Computed values

crystal & symmetry & theory & remark & result \\
\hline
IrNaRbCsCl₆ & F4̄3m & r²SCAN & - & calculated band gap 1.94 eV \\
MoTa$_3$Nb$_2$C$_3$ & P3m1, trigonal & HSE & doubtful & density of states within about 0.2 eV of the Fermi level 0.276 states/eV per atom \\
BaMgAg$_2$Au & Imm2, orthorhombic & GGA-PBEsol & - & energy of formation -0.35 eV/atom \\
Nb$_2$VMn$_3$ & P4/mmm, tetragonal & HSE & - & elastic constant C33 499.8 GPa; elastic constant C44 102.5 GPa; Poisson's ratio (Hill average) 0.269; longitudinal speed of sound in a polycrystal 7.070 km/s; transverse speed of sound in a polycrystal 3.974 km/s; elastic Debye temperature 556.1 K \\